DFT results

Crystal & Space group & System & Functional & Remark & Result & measured \\
\hline
tetragonal SrSiAs₂ & I4̄2d, tetragonal & (110) surface, 10.1 Å film & PBEsol+D3(BJ) & - & electron affinity 2.98 eV & - \\
2H-VSe₂ & - & 2D sheet, 2 layers & rVV10 & - & mean distance to the nearest neighbour 2.529 Å; height between the outermost atoms 9.588 Å; mean spacing of the layers 6.363 Å & - \\
Sc3CuZn2CdSi2 & Amm2 & - & DFT (r2SCAN) & - & density 5.396 g/cm³; mean distance to the nearest neighbour 2.604 Å; lattice constant a 4.076 Å; lattice constant b 11.30 Å; lattice constant c 6.652 Å; mean distance from Zn to its 12 nearest neighbours 2.855 Å & - \\
triclinic MgGe₂I₆ & P1̄, triclinic & neutral Mgᵢ, 36-atom cell & DFT (LDA) & - & theoretical widest gap near the Fermi level 1.258 eV; theoretical gap between filled and empty levels 1.258 eV & - \\
orthorhombic Mg₂Cd₃STe₄ & Imm2, orthorhombic & - & DFT (PBEsol) & - & bulk modulus 42 GPa & - \\
orthorhombic WMoGe₂Si₂ & Amm2, orthorhombic & (010) surface, 4.6 Å film & HISS & doubtful: it includes the strain energy of another functional's geometry & surface energy 2.34 J/m2 & - \\
tetragonal Hf₅TiC₆ & P4/mmm, tetragonal & Zr_{Hf} (site 3 of 3), 1 in 20 & PET-OMAD-S (machine-learned potential) & - & substitution energy 0.21 eV & - \\
β-MoGe2 & I4/mmm & Au substituting for Mo, 1 in 16 & SOGGA & - & density of states within about 0.4 eV of the Fermi level 0.247 states/eV per atom & - \\
tetragonal NbPt₈ & I4/mmm, tetragonal & (001) surface, 5.9 Å film & DFT (r2SCAN) & - & surface energy 2.31 J/m2 & - \\
perovskite YGaO₃ & - & Hf_{Y}, 12.5% Hf & DFT (r2SCAN) & - & theoretical widest gap near the Fermi level 4.471 eV; theoretical gap between filled and empty levels 0.000 eV & - \\
orthorhombic In₇GaP₄As₄ & Pmm2, orthorhombic & Se_{As} (next to 4 In), 1 in 8 & DFT (PBEsol) & - & theoretical gap between filled and empty levels 0.000 eV & - \\
monoclinic Ga₂AsSb & P2₁, monoclinic & - & PET-OMAD-S (machine-learned potential) & - & formation energy -0.01 eV/atom & - \\
tetragonal Yb₂MnSe₄ & I4₁/amd, tetragonal & Cr_{Mn}, 1 in 4 & PBEsol+SOC & doubtful; 4f moments left out & density of states within about 0.4 eV of the Fermi level 0.177 states/eV per atom; net spin moment of the cell 18.99 μB; largest spin moment on one atom 4.170 μB; largest orbital moment on one atom, in size 0.013 μB & - \\
LaAu2AgAl2 & P-3m1 & (11-20) surface, 11.0 Å film & rev-vdW-DF2 & doubtful: it includes the strain energy of another functional's geometry & surface energy 1.21 J/m2 & - \\
cubic MgHfNiZn & F4̄3m, cubic & - & HISS+SOC & - & density of states within about 0.2 eV of the Fermi level 0.404 states/eV per atom; mean Fermi velocity 5.462 10⁵ m/s & - \\
MnO2 & I4/m & - & HISS & not the ground state & theoretical band gap 3.69 eV & band gap = 1.3 eV (α) \\